crystal & symmetry & system & functional & remark & work function Φ [eV] \\
\hline
(100)-oriented monoclinic InCu2Pd8 surface & C2/m & 19.8-Å-thick slab & r²SCAN & - & 4.8 \\
(001)-oriented orthorhombic PtZrGe surface & Pnma & 11.5-Å-thick slab & PBEsol & - & 4.1 \\
(100)-oriented monoclinic Y5SiSe5 surface & C2/m & 6.1-Å-thick slab & LDA & - & 3.8 \\
(100)-oriented tetragonal Al2Au2Zr surface & P4/nmm & 8.1-Å-thick slab & r²SCAN & - & 4.6 \\
(11-20)-oriented hexagonal CuSrAs surface & P-6m2 & 6.2-Å-thick slab & vdW-DF2 & - & 3.9 \\
(100)-oriented orthorhombic La3B4 surface & Immm & 7.9-Å-thick slab & HISS & - & 2.4 \\
(10-10)-oriented rhombohedral Ni3Co3W2 surface & R32 & 9.7-Å-thick slab & HISS & - & 4.3 \\
(001)-oriented tetragonal Mn2Ge surface & I4/mmm & 12.3-Å-thick slab & LDA & - & 3.7 \\
ZnAgHf & - & (100) film, thickness t ≈ 8 Å (ordered-cell indices), Au substitution at the outermost Ag sites & r²SCAN & - & 4.0 \\
(11-20)-oriented zeta-V4C3 surface & - & 4.3-Å-thick slab & HSE06 & - & 3.9 \\
(010)-oriented monoclinic NiNbZrP surface & P2_1/m & 5.3-Å-thick slab & HISS & - & 3.5 \\
Ag2LaCa2Ge2 & - & (11-20) film, around 11 Å in thickness, indices relative to the ordered structure's axes & mBEEF & - & 3.3 \\
monoclinic VTi2Hf2Se10 & C2/m & sheet, number of layers: 1 & r²SCAN+D3(BJ)-ATM & - & 5.8 \\
(100)-oriented tetragonal IrTiSr surface & P4/nmm & 6.4-Å-thick slab & SCAN+rVV10 & - & 3.3 \\
(11-20)-oriented trigonal ordered Sr0.5Ca0.5AuZn surface & P-3m1 & 11.3-Å-thick slab & r²SCAN+SOC & - & 3.3 \\
(100)-oriented tetragonal Zn3AuSr surface & I4mm & 6.4-Å-thick slab & r²SCAN+SOC & - & 3.3 \\
(110)-oriented cubic CuNiYMg surface & F-43m & 4.6-Å-thick slab & HISS+SOC & - & 2.8 \\
(001)-oriented monoclinic IrFe2 surface & C2/m & 17.5-Å-thick slab & HSE06 & - & 4.6 \\
(110)-oriented cubic InCuRhNb surface & F-43m & 4.4-Å-thick slab & r²SCAN & - & 4.3 \\
(10-10)-oriented hexagonal Al3IrHf3Si2 surface & P-62m & 22.7-Å-thick slab & HSE06 & - & 3.6 \\
BaPtGe & P213 & (001) surface, 10.1 Å film & PBEsol & - & 3.0 \\
(001)-oriented HT-PtTiGe surface & Pnma & 3.7-Å-thick slab & r²SCAN & - & 4.0 \\
NiPd2 & - & (001) film, thickness ≈ 12 Å, indexed as {110} in the underlying cubic cell, Pt substituted for the outermost Pd & HSE06 & - & 4.9 \\
(100)-oriented monoclinic Mo6W3Nb surface & P2_1/m & 14.9-Å-thick slab & PBEsol & - & 3.7 \\
(100)-oriented tetragonal CuUSb2 surface & P4/nmm & 8.6-Å-thick slab & r²SCAN & - & 4.1 \\
rhombohedral TaSSe & R3m & sheet, 2 layers thick & r²SCAN+D3(BJ) & doubtful & 5.9 \\
WReS4 & Cm & sheet, 1 layer & r²SCAN & - & 4.4 \\
(001)-oriented tetragonal Ni2Mn surface & I4_1/amd & 21.5-Å-thick slab & LDA & - & 4.9 \\
(111)-oriented cubic Al2Rh6B surface & Fm-3m & 18.0-Å-thick slab & HSE06 & - & 4.8 \\
(100)-oriented tetragonal Al2Pt2Ba surface & I4/mmm & 8.5-Å-thick slab & PBEsol & - & 3.5 \\
(11-20)-oriented hexagonal AlV4C2P surface & P-6m2 & 4.4-Å-thick slab & PBEsol & - & 4.3 \\
BaIrNiZn & R3m & (11-20) surface, 6.4 Å film & r²SCAN & doubtful: the cells may differ in a second way, such as a distortion that only some of them made, so their differences needn't come from the stated change & 3.2 \\